Calculated properties

Formula  Functional  Density of states within about 0.4 eV of the Fermi level [states/eV per atom]  Spin polarisation near the Fermi level [%]  Largest spin moment on one atom [μB]
CuAl2O4 spinel  AM05  0.498  -65.09  0.630